Calculated properties

When C diffusion along the coincidence interface of Ir(111) with N-terminated wurtzite AlN(000-1) (matched at 4:3 surface cells, rotated by 30°, AlN strained by 1% and 1%) is calculated with DFT (PBEsol) (remark: the same calculation in r2SCAN missed its lab check; an idealized interface), the energy of C in the substitutional position above its ground-state configuration there is 0.90 eV and the ΔE(C_i) relative to the most stable C state there is 0.00 eV.
When C diffusion along the coincidence interface of Rh(111) with bcc Ta(110) (matched at 6:5 surface cells, rotated by 19.5°, Ta strained by -0.4% and -2.4%) is calculated with RPBE (remark: the same calculation in r2SCAN missed its lab check; an idealized interface; metastable, as the host can rebuild around the defect), the energy of C in the substitutional position above its ground-state configuration there is 1.89 eV.
We ran r2SCAN meta-GGA on C diffusion along the coincidence interface of W(001) with TiN(001) (matched at 8:9 surface cells, rotated by 45°, TiN strained by -0.2% and -0.2%) (remark: this method missed its lab check; an idealized interface) and found that its energy of C in the substitutional position above its ground-state configuration there is 0.26 eV and its ΔE(C_i) relative to the most stable C state there is 0.00 eV.